First-principles data

crystal	space group	case	method	remark	result	observed
Bi2InSbTe6	-	free-standing 2D crystal	PBE+D4	doubtful	valence band maximum below the vacuum level 5.1 eV	-
AuMn	Pm-3m	-	PBEsol	not the ground state	N(E) within ~0.2 eV of EF 0.627 states/eV per atom; average Fermi velocity 5.937 10⁵ m/s; spin polarization near EF -49.10 %; maximum local spin moment 3.811 Bohr magnetons; isotropically averaged Drude plasma energy 7.187 eV; ⟨ρλ⟩ (orientational average) 7.704 10⁻¹⁶ Ω m²	AuMn (body-centred tetragonal, c/a < 1, P4/mmm): ordered moment = 4.2 μB (for Mn)